molybdenum (111) surface with adsorbed MoO<sub>3</sub>, 1.2 nm² cell
functional: r²SCAN+rVV10//rev-vdW-DF2
remark: not checked against measurements
integral adsorption energy per adsorbate at 0.8 nm⁻² (negative if bound): -8.36 eV
integral adsorption energy per adsorbate at 1.7 nm⁻² (negative if bound): -8.34 eV
integral adsorption energy per adsorbate at 2.5 nm⁻² (negative if bound): -8.25 eV
integral adsorption energy per adsorbate at 3.3 nm⁻² (negative if bound): -7.93 eV
integral adsorption energy per adsorbate at 4.2 nm⁻² (negative if bound): -7.49 eV

rhodium (100) surface with adsorbed CH<sub>2</sub>CHCHCH<sub>2</sub>, 1.16 nm² cell
functional: RPBE//rev-vdW-DF2
remark: at best metastable in rev-vdW-DF2; a forced packing, past saturation
integral adsorption energy per adsorbate at 4.3 nm⁻² (negative if bound): 0.09 eV